DFT results

- O-precovered Ru(0001) (3.9 O per nm²) with adsorbed C2, in-plane cell area 1.02 nm²: RPBE//rev-vdW-DF2 (remark: the same calculation in rev-vdW-DF2 missed its lab check on clean surfaces) formation energy (reference species: CH4(g), H2(g)) 4.27 eV, change in adsorption energy relative to the clean surface (positive = weaker binding) 0.68 eV
- MoO(OH)Cl2 on Mo(111): RPBE//rev-vdW-DF2 (remark: the same calculation in rev-vdW-DF2 missed its lab check; some starts fell apart, so it may be short-lived) formation energy referenced to solid Mo and gas-phase HCl, H2O and H2 -4.93 eV
- O interstitial in amorphous InGaZnO4, at a site where it rests at charge 0 as a peroxide ion, with O bonded to Ga at 1.85 Å, In at 2.28 Å, In at 2.29 Å, and O bonded to Zn at 1.96 Å, In at 2.22 Å, Fermi level at the conduction band minimum, against ½O2: r2SCAN meta-GGA (remark: a learned potential made the glass; not checked against measurements, and a related check on crystals missed; one site in one model) formation energy in charge state 0 1.15 eV, formation energy in charge state -2 -0.55 eV